Computed values

Substitutional Sn on the Fe site ($\mathrm{Sn_{Fe}}$) in L10 NiFe (1 in every 16 substituted) was studied in r²SCAN, where its density of states within about 0.4 eV of the Fermi energy equals 0.575 states/eV per atom, its spin polarization around the Fermi energy equals -49.46 %, its total magnetic moment per cell equals 51.57 μB and its maximum site-projected spin moment equals 2.918 μB.
Within HSE06, Co$_3$ZnGa$_2$ in P4/mmm is found to have a density of states within about 0.4 eV of the Fermi energy of 0.221 states/eV per atom.
Within r²SCAN, a neutral missing S atom ($\mathrm{V_{S}}$) in Cs$_4$SSe in R-3m (24 atoms per supercell) (remark: doubtful) is found to have a calculated HOMO-LUMO gap of 0.484 eV.
Within r2SCAN-L, substitutional Mg on the Sn site ($\mathrm{Mg_{Sn}}$) in AuInSn in P4$_2$/mmc (1 in every 8 substituted) is found to have a density of states within about 0.4 eV of the Fermi energy of 0.364 states/eV per atom.
Within LDA, a neutral S-on-Ge antisite in CuCrGeS4 in C2/m (28-atom cell) is found to have a total magnetic moment per cell of 0.000 μB and a maximum site-projected spin moment of 2.683 μB.
A sheet of Sc2BiSbTe6 in Pm (2 layers) was studied in rVV10 (remark: doubtful), where its electron affinity equals 3.7 eV.
Within rev-vdW-DF2, Ti$_2$Pt$_3$(010) surface in Cmcm (t$_{film}$ = 4.7 Å) is found to have a vacuum work function of 4.7 eV.
Within vdW-DF2, BaSrIr$_2$Rh$_4$In$_8$ in P2/m (remark: doubtful: it includes the strain energy of another functional's geometry) is found to have a mixing energy relative to BaIrRh$_2$In$_4$ and SrIrRh$_2$In$_4$ in the R-3m structure of 1.683 meV atom⁻¹.
Within rVV10, a sheet of LiSO3F in C2/m (2 layers) is found to have an electron affinity of 2.5 eV.
Within PBEsol, RuSn$_2$(100) surface in I4/mcm (t$_{film}$ = 9.5 Å) is found to have a calculated energy gap of 0.0 eV.
Within WC, MgY$_2$In$_9$ in P4/mmm is found to have a density of states within about 0.4 eV of the Fermi energy of 0.452 states/eV per atom.
Neutral Ta on the Ti site ($\mathrm{Ta_{Ti}}$) (next to 8 Al and 4 Ti) in Ti$_4$TaAl$_5$ in P2/m (30 atoms per supercell) was studied in HSE12, where its density of states within about 0.4 eV of the Fermi energy equals 0.426 states/eV per atom.
A nanosheet of Ca$_2$In$_2$S$_5$ in P-3m1 (2L) was studied in HSE06+D3, where its electron affinity equals 4.5 eV.
Within PBEsol, neutral Au on the Ag site ($\mathrm{Au_{Ag}}$) (site 3 of 3) in AuAg$_5$Zn$_6$ in P-1 (24 atoms per supercell) (remark: doubtful: the k-mesh, or the interpolation on it, may be too coarse) is found to have a density of states within about 0.4 eV of the Fermi energy of 0.236 states/eV per atom.
LaY$_3$Lu$_2$N$_6$ in C2 was studied in r2SCAN+rVV10, where its calculated energy gap equals 0.5 eV.
Within WC, substitutional Ag on the Si site ($\mathrm{Ag_{Si}}$) in Nb$_3$Si$_2$ in P4/mbm (1 in every 12 substituted) (remark: doubtful: it includes the strain energy of another functional's geometry) is found to have an energy of substitution of 2.3 eV.
Within PBEsol, a (111)-oriented film of TaRh$_3$ (t ≈ 11 Å, outermost Rh atoms replaced with Co) is found to have a vacuum work function of 4.8 eV.
Within SevenNet-0 (machine-learned potential), Cd substituting for Mn in MnPtNi2N in P4/mmm (1 in 8) is found to have an energy of substitution of 1.8 eV.
The (110) surface of Zr5AgIn4 in P4/mmm (8.8 Å film) was studied in r2SCAN+rVV10, where its density of states within about 0.2 eV of the Fermi energy equals 1.023 states/eV per atom.
Within r²SCAN, CsRb$_3$Na$_2$As$_2$ in P3m1 is found to have an average volume per atom of 37 Å³/atom.
Mn substituting for Mg in MgYIn in P31m (1 in 9) was studied in r²SCAN, where its density of states within about 0.4 eV of the Fermi energy equals 0.316 states/eV per atom, its spin polarization around the Fermi energy equals -16.97 %, its total magnetic moment per cell equals 4.771 μB and its maximum site-projected spin moment equals 4.117 μB.
Within r²SCAN, CaW$_2$B$_6$ in Immm is found to have a density of states within about 0.4 eV of the Fermi energy of 0.264 states/eV per atom.
AlB$_3$As$_4$ in R3m was studied in PET-MAD-S 1.6 (machine-learned potential), where its average volume per atom equals 16 Å³/atom.
Within MS0, V$_3$Cr$_6$Mo$_3$Ge$_4$ in P1 is found to have a density of states within about 0.4 eV of the Fermi energy of 0.603 states/eV per atom.
Within PBEsol, Pb substituting for Si (next to 4 C) in Sn2Si3C2Ge3 in I-4m2 (1 in 15) is found to have an energy of substitution of 0.4 eV.
Within r²SCAN, a neutral missing Hf atom ($\mathrm{V_{Hf}}$) (site 2 of 2) in Hf$_4$ZnInN$_2$ in P-6m2 (32 atoms per supercell) is found to have a mean outward relaxation of the nearest neighbours around the defect of 0.124 Å and a largest displacement magnitude among host-lattice atoms of 0.125 Å.
Within PBEsol, CaAlF$_6$ in Fm-3m is found to have a density of states within about 0.2 eV of the Fermi energy of 1.379 states/eV per atom, a Hill shear modulus of 20.22 GPa, a Young's modulus (Voigt–Reuss–Hill average) of 54.66 GPa, a single-crystal elastic constant C11 of 149.3 GPa, a single-crystal elastic constant C12 of 17.51 GPa and a single-crystal elastic constant C44 of 6.51 GPa.
Na substituting for Zr (site 1 of 2) in Zr3In in I4/mmm (1 in 27) was studied in r²SCAN, where its density of states within about 0.4 eV of the Fermi energy equals 0.889 states/eV per atom.
Within MACE-MPA-0 (machine-learned potential), a neutral missing Cu atom ($\mathrm{V_{Cu}}$) in Mo$_3$Ir$_2$Cu$_3$ in R32 (32-atom cell, μ$_i$ = μ$_i$(pure element)) is found to have a formation energy E$_f$ of 0.9 eV.
Within HSE12s, BaNCOI in Pnma is found to have a calculated energy gap of 5.6 eV.
Within PBEsol, C substituting for N in Zr4N in Pm-3m (1 in 8) is found to have a density of states within about 0.4 eV of the Fermi energy of 0.857 states/eV per atom.
Ca$_2$In$_8$Sn in Cmmm was studied in r²SCAN, where its a-axis length equals 6.602 Å, its unit-cell parameter b equals 6.616 Å and its lattice parameter c equals 13.65 Å.